Computed values

r²SCAN+rVV10 gives the band of the antisymmetric Si-N stretch of NH bonded to two Si (2 modes per cell) at the reacting site before the step N-H* + MoCl5 → N-MoCl4* + HCl on β-Si<sub>3</sub>N<sub>4</sub>(0001) covered with NH<sub>2</sub> (6.0 nm⁻²) and NH (6.0 nm⁻²) (cell covering 1.5 square nanometres) (remark: such values missed their lab check in r2SCAN+rVV10; less sure, as it couples to atoms that were held) a position of the band's lowest-lying mode in the harmonic approximation of 945 cm-1, an ω<sub>harm</sub> (highest mode of the band) of 953 cm-1, a harmonic vibrational wavenumber for light polarised along the surface normal of 953 cm-1 and an ω<sub>harm</sub> (E ∥ surface) of 947 cm-1. ωB97M-V/SMD//B3LYP-D4 predicts that the aqueous cleavage of the Si-O bond of Si(OH)3-OSO2OH (a cluster model of SiO2 in sulfuric acid) by H3PO4 with H3O⁺ (associative mechanism, 3 additional explicit waters, preformed etchant complex at 1 mol/L) (remark: this method missed its lab check) has an E<sub>el</sub>(product complex) − E<sub>el</sub>(separated reactants) of -91.5 kJ mol⁻¹.